Computed values

When Sn2Pb (Fm-3m, no. 225) is calculated with PBE+SOC (remark: doubtful), the ⟨vF⟩ is 7.082 10⁵ m/s.
We ran r²SCAN on alpha-titanium (P63/mmc, no. 194) (ε_biax = -3.6% in the (0001) plane) (remark: doubtful) and found that its ⟨vF⟩ is 2.858 10⁵ m/s.
When SbI (P63/mmc) is calculated with PBE (remark: doubtful), the ⟨vF⟩ is 6.780 10⁵ m/s.
We ran LDA on CuCaSe2 (P4/mmm, no. 123) and found that its ⟨vF⟩ is 5.872 10⁵ m/s.